Simulation summary

* AlCl₃ on the Al/Ni-terminated (110) surface of NiAl at an initial CH₂CHCH₂ coverage of 3.2 nm⁻², supercell area of 0.94 nm²: rev-vdW-DF2 closest Al(ads)–Ni(surf) contact 2.38 Å, shortest Al-Al bond length at the adsorbate/surface interface 3.10 Å, closest Cl(ads)–Ni(surf) contact 2.56 Å, largest Al-Cl bond length inside the adsorbate 2.26 Å